When zinc-site gallium (GaZn) in a sheet of zinc indium selenide (substitution level 1/4) is calculated with GGA-PBEsol, the ΔE$_{sub}$ is -0.40 eV. When oxygen-site nitrogen (NO) (site 4 of 4) in triclinic F1 Fe1 Na1 O4 S1 (space group P$\bar{1}$) (substitution level 1/16) is calculated with GGA-PBEsol (remark: doubtful), the net magnetic moment of the simulation cell (spin only) is 0.254 Bohr magnetons and the maximum spin magnetic moment on a single atom is 3.500 Bohr magnetons. When a neutral La-on-In antisite in La3Rh2CuIn3 (space group P31m) (27-atom cell) is calculated with r²SCAN, the DOS near E$_F$ (about ±0.4 eV) is 0.603 states/eV per atom. We ran PET-MAD-S 1.6 (machine-learned potential) on MgRh4Se8 (space group F-43m) and found that its average volume per atom is 22.5 Å3/atom. When a (001) slab of orthorhombic Ca2 O3 Zn1 (space group Immm) (film 14.5 angstroms in thickness) is calculated with rigid-ion Morse (force field), the γ$_{surf}$ is 1.53 J m⁻². When a (10$\bar{1}$0) slab of trigonal Li3 Pr1 Sb2 (space group P$\bar{3}$m1) (film 3.9 angstroms in thickness) is calculated with MGGAC, the CBM depth below vacuum is 2.91 eV. When a (100) slab of tetragonal In1 Pd1 Zr6 (space group I4/mmm) (film 11.0 angstroms in thickness) is calculated with r²SCAN, the average nearest-neighbor distance ⟨d$_{NN}$⟩ is 2.959 Å, the film thickness (nucleus to nucleus) is 9.417 Å and the closest atom–atom distance is 2.833 Å. We ran GGA-PBEsol on monoclinic As1 Cs1 O8 P1 Ta1 (space group Cm) and found that its calculated bandgap energy is 3.32 eV. When orthorhombic C6 Hf2 Ta6 V1 (space group Immm) is calculated with r²SCAN, the average volume per atom is 13.2 Å3/atom. When a sheet of Lu2PbCl2 (space group R-3m) (2 layers) is calculated with rVV10, the WF is 3.51 eV. We ran r2SCAN+SOC on a (100) slab of tetragonal Mg1 Pd2 Pt5 (space group I4/mmm) (film 5.8 angstroms in thickness) (remark: doubtful: it includes the strain energy of another functional's geometry) and found that its γ$_{surf}$ is 2.02 J m⁻². We ran DFT-LDA on a (001) slab of orthorhombic lead(IV) oxide (space group Pnnm) (film 8.5 angstroms in thickness) and found that its γ$_{surf}$ is 1.76 J m⁻². We ran evGW0@r2SCAN on a neutral sulfur vacancy defect (VS) (3-fold site) in monoclinic Ca1 Rb2 S4 Zn2 (space group C2/m) (36-atom supercell) and found that its calculated largest energy gap near the Fermi level is 3.395 eV and its calculated occupied-unoccupied gap is 3.395 eV. When tellurium-site iodine (ITe) in tetragonal In2 Ni1 Te4 (space group I$\bar{4}$) (substitution level 1/20) is calculated with r²SCAN (remark: doubtful: the cells may be in different spin or electronic states, so their differences needn't come from the stated change), the average nearest-neighbor distance at the doped site is 2.698 Å. When the (10-10) surface of La6In2Sb (space group P-62m) (7.5 Å film) is calculated with GGA-PBEsol, the DOS near E$_F$ (about ±0.2 eV) is 1.741 states/eV per atom. When tellurium-site antimony (SbTe) (site 2 of 3) in a sheet of Hf2 S3 Ta1 Te3 (substitution level 1/9) is calculated with r²SCAN, the DOS near E$_F$ (about ±0.4 eV) is 0.358 states/eV per atom.